Calculated properties

r²SCAN predicts that anti-CdI2-type dititanium monoxide has a density of states within about 0.4 eV of the Fermi level of 0.366 states/eV per atom. r²SCAN predicts that ordered In0.125Al0.875P0.25As0.75 (#160) has a lattice constant a of 4.016 Å and a lattice constant c of 78.75 Å. PBEsol gives a neutral Ge interstitial in Ge2C (I41/amd) (30-atom cell) a density of states within about 0.4 eV of the Fermi level of 0.184 states/eV per atom. MS1 predicts that SrGeV2O8 (P-3) has a calculated widest gap near the Fermi level of 3.610 eV and a calculated gap between filled and empty levels of 3.610 eV. r2SCAN+SOC gives a neutral Al vacancy (site 1 of 4) in AgAl7 (P4/mmm) (32-atom cell, Al-rich) (remark: doubtful: it includes the strain energy of another functional's geometry) a formation energy of 0.8 eV. HSE06 gives Ba incorporated on the Ti sublattice in C15 TiCo2 (#227) (substitution level 1/8) a substitution energy of 3.7 eV. PBEsol predicts that NiAuSn3(100) (#14) (d_slab = 13.1 Å) has a surface energy of 0.5 J/m². HSE06 gives a neutral missing Si atom (next to 1 Ge and 3 Sn) in ordered Sn0.2Ge0.2Si0.6 (#12) (30-atom host supercell, chemical potentials taken from the elemental phases) (remark: doubtful: it includes the strain energy of another functional's geometry) a formation energy of 1.6 eV. r²SCAN gives Si incorporated on the As sublattice (site 2 of 2) in ordered AlP0.625As0.375 (#8) (doped with 8.33% silicon) a lattice constant a of 12.91 Å, a lattice constant b of 7.813 Å, a lattice constant c of 6.796 Å, a mean distance from the doped site to its 4 nearest neighbours of 2.416 Å and a change in volume per atom of 0.102 %. r²SCAN predicts that Ti3Se4(110) (#12) (d_slab = 13.3 Å) has a mean distance to the nearest neighbour of 2.497 Å, a distance between the film's outermost nuclei of 13.00 Å and a shortest distance between two atoms of 2.397 Å. PBEsol gives Cu substituting for Ge in hexagonal Mn3Ge (P63/mmc) (1 in 6) a substitution energy of 1.3 eV. HSE06 predicts that Cu2SnSiF12 (P-1) has a volume of 13 Å³ per atom.